B2 GdAl (Pm-3m): theory against experiment

Density: calculated: DFT (PBEsol) 6.656 g/cm³ | measured: 5.937 g/cm³ (cubic, X-ray density)
Lattice constant a: calculated: DFT (PBEsol) 3.582 Å | measured: 3.721 Å (CsCl type, X-ray diffraction)